First-principles data

According to HSE06//r2SCAN+rVV10, diamond(111), with one H on each top C atom, after adsorbing 1.1 O per nm² (surface area of 0.88 nm² per cell) (remark: r2SCAN+rVV10 missed its lab check on level shifts) has a HOMO level of the slab's upper half relative to vacuum of -4.38 eV and a lowest unoccupied state in the upper half of the slab, referenced to the vacuum level of -0.59 eV.

According to HSE06//r2SCAN+rVV10, a rearranged form of hydroxylated tetragonal SrTiO3(001), SrO-ended, with OH that bridge two Sr and lattice OH, after replacing 3.3 OH per nm² by Cl (1.21 nm² cell) has a HOMO level of the slab's upper half relative to vacuum of -8.28 eV and a lowest unoccupied state in the upper half of the slab, referenced to the vacuum level of -4.53 eV.